Calculated properties

Task: estimate the r2SCAN+rVV10 result for BiBrCdS₂ [No. 12].
Answer: net moment 0.0 μB per atom

Q: What does r2SCAN+rVV10 give for Cs₂PdS₂ [No. 71]?
A: The volume is 29 Å³ per atom.